Relaxed structures from a DFT study of the reaction TiBr4* → TiBr3* + Br* on Si-terminated C54-TiSi2(111) precovered with 17.6 H per nm²

They can include metastable forms and reference structures, such as a clean host or a free molecule. Learned potentials proposed many of the starting structures, and made any amorphous part.

A slab (H24Si48Ti24), relaxed in rev-vdW-DF2 with the first 30 atoms held:
96
Lattice="11.8869 0 0 -3.2621 11.4608 0 0 0 27.5" pbc="T T F"
Si 0.07 2.651 6
Si 6.014 2.651 6
Si 2.945 6.471 6
Si 8.889 6.471 6
Si -0.123 10.292 6
Si 5.82 10.292 6
Si 3.042 1.896 6.934
Si 8.986 1.896 6.934
Si -0.026 5.716 6.934
Si 5.917 5.716 6.934
Si 2.849 9.536 6.934
Si 8.792 9.536 6.934
Ti 5.072 0.384 7.256
Ti 11.016 0.384 7.256
Ti 2.004 4.204 7.256
Ti 7.947 4.204 7.256
Ti -1.065 8.024 7.256
Ti 4.879 8.024 7.256
Ti -0.968 3.448 8.19
Ti 4.975 3.448 8.19
Ti 1.907 7.269 8.19
Ti 7.85 7.269 8.19
Ti -1.162 11.089 8.19
Ti 4.782 11.089 8.19
Si 1.062 1.936 8.512
Si 7.005 1.936 8.512
Si 3.937 5.757 8.512
Si 9.88 5.757 8.512
Si 0.868 9.577 8.512
Si 6.812 9.577 8.512
Si 4.033 1.199 9.431
Si 9.956 1.202 9.427
Si 0.939 5.031 9.392
Si 6.86 5 9.428
Si -2.093 8.833 9.431
Si 3.814 8.83 9.395
Si 2.899 3.444 9.695
Si 8.843 3.454 9.728
Si -0.135 7.255 9.714
Si 5.793 7.289 9.73
Si 2.694 11.07 9.68
Si 8.692 11.084 9.706
Si -0.04 2.626 10.634
Si 2.834 6.54 10.601
Si 8.841 6.484 10.687
Si 5.787 10.338 10.65
Si 5.864 2.689 10.781
Si -0.28 10.283 10.752
Ti 7.873 1.102 10.916
Ti 1.783 8.8 10.912
Ti 2.043 1.182 11.026
Ti -0.994 4.974 11.032
Ti 4.8 4.995 10.982
Ti 7.794 8.786 11.029
Ti 4.936 0.337 11.938
Ti 10.915 0.424 11.875
Ti 1.742 4.16 11.877
Si 3.692 10.294 11.939
Si 9.7 2.557 12.04
Ti -1.116 7.977 11.957
Ti 4.862 8.021 12.025
Ti 7.885 4.183 12.051
Si 6.704 6.426 12.05
Si 1.042 6.601 12.243
Si 3.873 2.806 12.269
Si -2.252 10.396 12.309
H 9.079 8.657 12.434
H 3.219 0.952 12.45
H -0.064 4.412 12.475
Si 3.454 5.891 13.12
Si 7.029 1.728 13.21
Si 1.023 9.338 13.239
Si 6.848 9.667 13.208
Si 1.113 1.784 13.269
H 9.021 3.302 13.312
Si 10.018 5.679 13.268
H 5.924 7.122 13.326
H 3.622 7.458 13.395
H 5.245 9.338 13.411
H 6.586 11.221 13.396
H 11.431 1.503 13.47
H 6.762 3.298 13.474
H 8.407 5.437 13.478
H 0.856 10.9 13.528
H 5.59 1.177 13.581
H 1.037 3.35 13.562
H -1.988 7.236 13.55
H -0.444 8.866 13.584
H 4.021 2.779 13.772
H -2.044 10.38 13.804
H 7.723 1.345 14.484
H 3.807 5.451 14.522
H 1.699 8.928 14.512
H 1.666 1.333 14.587
H -1.366 5.214 14.602
H 7.356 9.255 14.56
